Simulation summary

DFT-r2SCAN predicts that Ho3ZnN (holmium zinc nitride) [Pnma] (remark: 4f moments left out) has a magnetic moment of 0.0 μ_B/atom.
DFT-HSE06 predicts that Sr2BeP2 (strontium beryllium phosphide) [Cmc2_1] has a calculated band gap of 0.3 eV.